Simulation summary

Crystal, Symmetry, System, Functional, Result
scandium niobium phosphide ScNbP, Pnma, "(010) face, 7.1 Å thick layer", DFT (r2SCAN), work function 3.65 eV
yttrium scandium arsenide Y5Sc3As8, R-3m, -, PET-OMAD-S (machine-learned potential), shear modulus (Hill average) 50.78 GPa; Young's modulus (Hill average) 125.5 GPa; elastic constant C11 142.4 GPa; elastic constant C12 39.91 GPa; elastic constant C13 54.69 GPa; elastic constant C33 127.9 GPa